First-principles data

amorphous In-Zn oxide (In:Zn = 2:1), O atom (bonded to 2 In and 2 Zn; 3.53 Å from the defect) at interstitial H (charge +1; as a hydroxyl; nearest metals Zn at 2.4 Å, Zn at 2.6 Å, In at 2.7 Å, In at 2.9 Å and In at 2.9 Å); DFT (r2SCAN) (remark: such values missed their lab check; a learned potential made the glass; the sign means little, as η is near 1); oxygen-17 quadrupolar coupling C_Q: 3.31 MHz; electric field gradient asymmetry parameter: 0.96
amorphous In-Ga-Zn-O (In:Ga:Zn = 2:1:3), O atom (bonded to 1 In, 1 Ga and 1 Zn; 3.02 Å from the defect) at an O vacancy (charge 0; the missing O was bonded to 2 In and 2 Zn; nearest metals In at 1.3 Å, Zn at 2.1 Å, In at 2.4 Å, Zn at 3.1 Å and Zn at 3.1 Å); DFT (r2SCAN) (remark: such values missed their lab check; a learned potential made the glass); oxygen-17 quadrupolar coupling C_Q: 5.08 MHz; electric field gradient asymmetry parameter: 0.40
amorphous In-Ga-Zn-O (In:Ga:Zn = 1:4:1), O atom (bonded to 1 In, 2 Ga and 1 Zn; 2.73 Å from the defect) at an O vacancy (charge 0; the missing O was bonded to 1 In, 1 Ga and 1 Zn; nearest metals In at 2.3 Å, Zn at 2.3 Å, Ga at 2.6 Å, Ga at 2.6 Å and Zn at 3.2 Å); LAK on r²SCAN geometries (remark: such values missed their lab check; a learned potential made the glass; it may ionize in a larger cell; includes a lasting rearrangement of the glass); oxygen-17 quadrupolar coupling C_Q: -1.78 MHz